First-principles data

With r²SCAN, we obtain for a Zn atom (bonded to 3 O; to 4 O without the defect; 3.02 Å from the defect) at an O vacancy (charge 0; the missing O was bonded to 1 In, 1 Ga and 1 Zn; nearest metals Ga at 1.5 Å, In at 1.9 Å, Zn at 3.0 Å, Zn at 3.4 Å and Zn at 3.7 Å) in InGaZnO4 in a low-density amorphous state at 5.24 g/cm³ (remark: such values missed their lab check; a learned potential made the glass) a QCC C_Q for Zn-67 of 48.0 MHz and a quadrupolar asymmetry parameter ηQ of 0.54. Calculations on C49 TiSi2 (#63) (r2SCAN structure, axes a < c < b) with r2SCAN + Boltzmann transport with a constant mean free path (remark: this method missed its lab check; a component's sign depends on the scattering that is assumed; the bands' parts of the mean Hall coefficient nearly cancel, so unequal scattering could change even its sign; so anisotropic that a polycrystal's value can lie far from the mean) yield an initial slope dρ_H/dB of the ordinary Hall resistivity for B ∥ a at 295 K (negative if electron-like) of -8.47 ×10⁻¹⁰ m³/C, a normal Hall coefficient at 295 K (low field along b, negative for n-type conduction) of 0.409 ×10⁻¹⁰ m³/C, a low-field ordinary RH (295 K, H ∥ c) of -1.77 ×10⁻¹⁰ m³/C and an ordinary ⟨RH⟩ (295 K, B → 0, orientation average) of -3.28 ×10⁻¹⁰ m³/C. With PBEsol on HSE06 geometries, we obtain for a vanadium interstitial defect in diamond cubic Si (charge 0, spin 5/2, about Td symmetry, nucleus: Si with 4 Si at 2.35 to 2.36 Å, 4.51 Å from the atom with the most spin, mean of 12 alike) (remark: the ground state is unsure) a net unpaired spin inside the atomic Voronoi polyhedron of 0.017 electrons. Calculations on (benzene)(1,3-cyclohexadiene)ruthenium adsorbed on bare TiN(100) surface (1.16 nm² cell) with r2SCAN+rVV10 (remark: the adsorbed molecule has a nearly broken bond) yield a d(Ru_ads–N_surf), shortest of 2.07 Å, a d(H_ads–Ti_surf), shortest of 1.95 Å, a d(C_ads–Ti_surf), shortest of 2.53 Å, a maximum Ru-C bond elongation upon adsorption of 78 % and a Bader charge of the adsorbate of -0.66 e. Calculations on an O atom (bonded to 1 In, 1 Ga and 1 Zn; 3.04 Å from the defect) at an O vacancy holding one H (charge +1; as H on metal; the missing O was bonded to 1 Ga and 2 Zn; nearest metals Ga at 1.9 Å, Zn at 2.0 Å, Zn at 2.8 Å, Zn at 3.0 Å and Zn at 3.3 Å) in amorphous InGaZnO_x (In/Ga/Zn molar ratio 2/1/1) with r²SCAN (remark: such values missed their lab check; a learned potential made the glass; the sign means little, as η is near 1) yield a ¹⁷O quadrupolar coupling constant C_Q of 3.73 MHz and a quadrupolar asymmetry parameter ηQ of 0.90. Calculations on HfI4 adsorbed on a full inhibitor layer of pyridine (bound by pyridine → C5H4N* + ½ H2; 4.7 per nm²), less one molecule per cell, on bare W(110) slab (1.48 nm² cell) with transition-state theory on optB88-vdW//r2SCAN+rVV10 (remark: not checked against measurements; it binds more strongly between the inhibitors; with estimated vibrations) yield a kB T² d ln k_des/dT for molecular desorption at 250 °C of 0.91 eV, a 150 °C rate constant for desorption as the intact molecule, as log10(k/s⁻¹) of 7.1, a 250 °C rate constant for desorption as the intact molecule, as log10(k/s⁻¹) of 9.2 and a 350 °C rate constant for desorption as the intact molecule, as log10(k/s⁻¹) of 10.6. Calculations on a slab model of the monoclinic ZrO2 (001) surface (P21/c, free-standing, 6 cation layers) (with 1 NH3 taken up on each face per 27 Å² cell) with r2SCAN+rVV10 (remark: not checked against measurements) yield a surface energy (mean of both faces, relative to the crystal and free NH3 at 0 K) of 0.92 J/m2, an E_rel w.r.t. monoclinic P21/c bulk and NH3(g) at 0 K of 257.7 meV per cation and a ΔE per adsorbed NH3 with respect to the clean film (negative when adsorption is favored) of -1.512 eV. With r²SCAN, we obtain for an O atom (bonded to 1 In and 3 Zn; 2.92 Å from the defect) at interstitial H (charge -1; as H on metal; nearest metals Zn at 1.7 Å, Zn at 1.7 Å, Zn at 2.9 Å, In at 2.9 Å and Zn at 3.1 Å) in non-crystalline In-Zn oxide of metal composition In:Zn = 1:3 (remark: not checked against measurements; a learned potential made the glass; usually not the lowest form at this charge; without the cell's charged background, about 0.2 eV higher per unit of positive charge; with the core hole its sign may differ) an initial-state contribution to the O 1s binding energy shift from the average over O atoms in the defect-free film of -0.08 eV and a defect-induced initial-state shift in the O 1s binding energy of the same atom of 0.06 eV.